First-principles data

rev-vdW-DF2 gives the band of the antisymmetric deformation of CH3 bonded to N (mixed with the umbrella of CH3 bonded to N; 8 modes per cell) at the reacting site after the step O-H* + SiMe2(NMe2)2 → O-SiMe(NMe2)2* + CH4 on hydroxylated (101) face of α-cristobalite SiO<sub>2</sub> with 4.9 OH nm⁻² present as single silanols (simulation cell of 1.6 nm²) (remark: not checked against measurements; the product may have lower forms) an IR intensity per cell from the dynamic dipole normal to the surface of 19 km/mol.
rev-vdW-DF2 predicts that the band of the Ge-Si stretch of SiH2 bonded to Cl and Ge (one mode per cell) at the reacting site after the step SiH2Cl2(g) → SiH2Cl* + Cl* (at neighbouring atoms of two dimers in one row (bare Ge and bare Ge)) on Si (001) (2×1 phase, H-capped elsewhere) (simulation cell of 2.4 nm²) (remark: not checked against measurements; the product may have lower forms) has an IR intensity per cell from the dynamic dipole normal to the surface of 0.0 km/mol.